First-principles data

electron-attachment-induced PF$_3$ loss from gas-phase Pd(PF$_3$)$_2$ giving Pd(PF$_3$)⁻ | ωB97M-V//ωB97X-D3(BJ) (remark: not checked against measurements) | thermochemical onset at 0 K 0.65 eV
the gas-phase dissociative ionization e⁻ + Ru(CO)(PF3) → Ru(CO) + PF3⁺ + 2 e⁻ | PBE0-D3(BJ)//ωB97X-D3(BJ) (remark: not checked against measurements; a ground state's spin is unsure) | thermochemical onset at 0 K 12.86 eV
the gas-phase ion-pair formation e⁻ + CHF2OCH3 → CHF2O⁻ + CH3⁺ + e⁻, parent molecule: difluoromethyl methyl ether | PBE0-D3(BJ)//ωB97X-D3(BJ) (remark: not checked against measurements) | thermochemical onset at 0 K 10.18 eV
gas-phase ion-pair formation e⁻ + RuCpEt → RuEt⁺ (rearranged) + Cp⁻ + e⁻ | B2GP-PLYP-D3(BJ)//ωB97X-D3(BJ) (remark: not checked against measurements) | thermochemical onset at 0 K 9.42 eV
CO⁺ + Ni(CO)$_2$ + 2e⁻ fragmentation channel of gas-phase Ni(CO)$_3$ under electron impact | CCSD(T)//ωB97X-D3(BJ) (remark: not checked against measurements) | thermochemical onset at 0 K 15.44 eV
the gas-phase dissociative ionization e⁻ + HfCl4(NHMe2) → HfCl3(NHMe2) + Cl⁺ + 2 e⁻ | PBE0-D3(BJ)//ωB97X-D3(BJ) (remark: not checked against measurements) | thermochemical onset at 0 K 18.03 eV
H-loss channel forming InH(OH)⁻ in DEA to gaseous InH$_2$(OH) | PBE0-D3(BJ)//ωB97X-D3(BJ) (remark: not checked against measurements) | thermochemical onset at 0 K 1.16 eV
gas-phase dissociative electron attachment e⁻ + c-C3F6O → C3F5O⁻ (SMILES FC(F)(F)[C]1OC1(F)F) + F, parent molecule: hexafluoropropylene oxide | r²SCAN-D4//ωB97X-D3(BJ) (remark: not checked against measurements) | thermochemical onset at 0 K 2.48 eV
process SnS(g) + e⁻ → Sn⁺(g) + S(g) + 2e⁻ | B2GP-PLYP-D3(BJ)//ωB97X-D3(BJ) (remark: not checked against measurements) | thermochemical onset at 0 K 11.93 eV
H-loss channel forming SiH$_2$(OSiH$_3$)⁻ in DEA to gaseous (SiH$_3$)$_2$O | ωB97M-V//ωB97X-D3(BJ) (remark: not checked against measurements) | thermochemical onset at 0 K 2.40 eV
the gas-phase dissociative ionization e⁻ + MeNH2 → NHMe + H⁺ + 2 e⁻, parent molecule: methylamine | CCSD(T)//ωB97X-D3(BJ) | thermochemical onset at 0 K 17.81 eV
gas-phase dissociative electron attachment e⁻ + Hnacnac → nacnac⁻ + H, parent molecule: N,N'-dimethyl-2,4-pentanediimine (enamine), nacnac: the neutral radical of the N,N'-dimethyl-2,4-pentanediiminato ligand | r²SCAN-D4//ωB97X-D3(BJ) (remark: not checked against measurements) | thermochemical onset at 0 K 2.07 eV